Calculated properties

DFT (LDA) run on MoN (F-43m) finished: DOS within ~0.2 eV of E_F = 0.989 states/eV per atom, mean Fermi velocity ⟨v_F⟩ = 4.069 10⁵ m/s
DFT (r2SCAN) run on PbHgSTe (Pmm2) finished: DOS within ~0.2 eV of E_F = 0.045 states/eV per atom
revPBE run on FeSi (C2/m) finished: DOS within ~0.2 eV of E_F = 0.621 states/eV per atom, spin polarisation of the electronic states near the Fermi level = -24.58 %, maximum local spin moment = 1.518 μ_B
DFT (r2SCAN) run on Ge (P6₃/mmc) finished: DOS within ~0.2 eV of E_F = 0.434 states/eV per atom